Simulation summary

## CH$_{2}$CCH$_{2}$ adsorbed on Si-terminated IrSi(011) (axes b < a < c) with 16.5 Si per nm² adsorbed beforehand, 1.57 nm² cell
r2SCAN+rVV10//rev-vdW-DF2 results
remark: the same calculation in rev-vdW-DF2 missed its lab check on clean surfaces; the surface itself rearranges
ΔE$_{ads}$ (negative for stable adsorption): -2.83 eV
weakening of adsorption relative to the clean surface (positive if weaker): -0.49 eV

## SiF$_{4}$ adsorbed on an amorphous HfO$_{2}$ surface carrying 6.7 F per nm², coverage 0.84 per nm², intact
RPBE-D3//r2SCAN+rVV10 results
remark: not checked against measurements; one small patch, and a learned potential made the glass; the surface is metastable, as it has a lower form; a bond of the surface opens
binding energy to the surface (negative if bound): -0.21 eV